DFT results

Crystal & Symmetry & Case & Theory & Remark & Result \\
\hline
hydroxylated (101) face of α-cristobalite SiO2 with 4.9 OH nm⁻² present as single silanols & - & gain peak (mostly the umbrella of CH3 bonded to C; the lower in wavenumber of 2 such) in the infrared difference spectrum (after less before, reacting groups only, field normal to the surface, 20 cm-1 line width) of the step O-HfCl3* + tBuOH → O-HfCl2(OtBu)* + HCl (earlier: HfCl4 binds at O-H and loses Cl as HCl), supercell cross-section 1.6 nm² & r2SCAN+rVV10 & such values missed their lab check in r2SCAN+rVV10; the product may have lower forms & harmonic frequency 1382 cm^-1 \\
amorphous ternary oxide containing gallium and zinc in a mole ratio of 1 to 2 & - & O atom (bonded to 1 Ga and 2 Zn; 3.89 Å from the defect) at an O vacancy holding two H (charge +2; as one H on metal and a hydroxyl; the missing O was bonded to 1 Ga and 3 Zn; nearest metals Ga at 1.7 Å, Zn at 2.1 Å, Zn at 2.3 Å, Zn at 2.9 Å and Ga at 3.4 Å) & r²SCAN & such values missed their lab check; a learned potential made the glass & ¹⁷O quadrupole coupling C_Q (eQV_zz/h) 4.19 MHz; quadrupolar asymmetry parameter ηQ 0.89 \\
aqueous equilibrium [MoO3(OH)]⁻ + C4H6O5 ⇌ [MoO2(C4H4O5)(OH)(H2O)]⁻ & - & ligand, in any protonation state: L-malate & LC-ωPBE-D3(BJ)/SMD//B3LYP-D4 with no outer waters & not checked against measurements, and ωB97M-V/SMD's mean absolute error on binding constants is 9.3 log units & log K at 25 °C 2.6 \\
the reaction Al(CH3CH(CH2)CH3)(dmap)* → Al(dmap)* + CH3CH(CH2)CH3* on Al-terminated NiAl(100) & - & dmap: 1-dimethylamino-2-propoxide & harmonic transition-state theory on RPBE//rev-vdW-DF2 & the saddle has no imaginary mode on a rigid slab & log10 of the forward rate coefficient in s⁻¹ at 200 °C 5.1; log10 of the forward rate coefficient in s⁻¹ at 300 °C 6.4; log10 of the forward rate coefficient in s⁻¹ at 400 °C 7.2; base-10 logarithm of the per-site reverse rate constant in s⁻¹ at 300 °C and unit coverages 2.2 \\
chd adsorbed on Rh(111) precovered with 11.9 H per nm² & - & 1.01 nm² cell, chd: 1,3-cyclohexadiene & r2SCAN+rVV10//rev-vdW-DF2 & the same calculation in rev-vdW-DF2 missed its lab check on clean surfaces; the slab's lower magnetic state isn't used & chemisorption or physisorption energy (negative if bound) -2.34 eV; change in E_ads with respect to the pristine surface (positive = less strongly bound) 0.47 eV \\
amorphous ternary oxide containing indium and zinc in a mole ratio of 1 to 2 & - & Zn atom (neighbours O at 1.91, 1.95, 1.96 and 2.07 Å; nearest metal Zn at 2.78 Å), defect-free quenched configuration #4 & r²SCAN & not checked against measurements; a learned potential made the glass & initial-state chemical shift of the Zn 1s binding energy from its mean in the defect-free film -0.04 eV \\
amorphous multicomponent oxide with In, Ga and Zn cations in a mole ratio of 1:2:1 & - & Ga atom (bonded to 5 O; 3.79 Å from the defect) at interstitial H (charge -1; as H on metal; nearest metals Zn at 1.6 Å, Zn at 1.8 Å, Zn at 2.9 Å, In at 3.3 Å and Ga at 3.5 Å) & LAK on r2SCAN geometries & such values missed their lab check; a learned potential made the glass; usually not the lowest form at this charge; includes a lasting rearrangement of the glass & nuclear quadrupole coupling constant C_Q of ⁷¹Ga 34.1 MHz \\
diffusion of the Si vacancy along the coincidence interface of B20 CoSi(001) with Ta-terminated WC-type TaN(0001) & - & 8:21 coincidence cell, rotation angle 0°, TaN strained by -0.5% and -1.5% & GGA-PBEsol & the same calculation in r2SCAN missed its lab check; an idealized interface; not relaxed in its magnetic state; the interface was relaxed in a higher electronic state & [100] migration barrier 2.21 eV; [010] migration barrier 2.21 eV; minimum migration barrier over directions, relative to the bulk value 1.18 eV; migration barrier in the easiest direction minus the bulk's, plus the segregation energy -0.51 eV \\
reconstructed bare monoclinic HfO2(001) with O then replaced by 2 Cl at 0.9 per nm² & - & recoil ejection of HfCl from the surface, single-trajectory MD, 20.65 eV recoil of the whole HfCl group along the outward surface normal, 4 Hf-O bonds to the surface, Hf 1.77 Å below the highest atom, 1.06 nm² cell, 0 K, departing fragment including ligands taken along by the kicked atoms and excluding any that broke off & r2SCAN molecular dynamics & may be off, as the trajectory didn't conserve energy well & fragment rise at 117.64 fs 3.54 Å; fragment rise at 144.55 fs 4.03 Å; fragment rise at 177.55 fs 4.50 Å; fragment rise at 222.55 fs 5.02 Å; fragment rise at 273.54 fs 5.52 Å \\
reaction Si2H6* → 2 SiH3* on Si-terminated tetragonal WSi2(112) precovered with 14.5 Si per nm² & - & cell cross-section 1.24 nm^2 & harmonic transition-state theory on r2SCAN+rVV10//rev-vdW-DF2 & the same calculation in rev-vdW-DF2 missed its lab check on clean surfaces' barriers; the layer rearranges into a lower form than its reference; the search may have missed a lower arrangement of the layer & log10 of the fraction of gas-phase collisions with the surface that lead to reaction at 300 °C -7.1 \\
β-Ga2O3 & C2/m & Fe on Ga's site next to In on Ga's site, charge +1, spin 2, on the Ga site with 6 O at a mean 2.00 Å and the Ga site with 6 O at a mean 2.00 Å, about C1 symmetry, nucleus: O with 1 Fe at 1.82 Å, 1 Ga at 1.89 Å and 1 In at 2.17 Å, 1.82 Å from the atom with the most spin & PBEsol on HSE06 geometries & the ground state is unsure & ¹⁷O Fermi contact term -6.20 MHz; ¹⁷O anisotropic HFCC A_aniso (A∥ = A_iso + 2A_aniso) 3.65 MHz; oxygen-17 quadrupole coupling constant (QCC) -4.42 MHz; N↑ − N↓ in the atom's Voronoi cell 0.131 electrons \\
hexagonal GeO2 & - & nitrogen-yttrium pair (N(O)–Y(Ge)), ground-state configuration in each charge state & HSE06 & the pair may not be bound; energies and stresses disagree on it; not checked against measurements & charge-state -2 relaxation volume, Fermi level pinned to the valence band edge 11.3 Å³; relaxation volume for q = -2, EF at the CBM -6.7 Å³ \\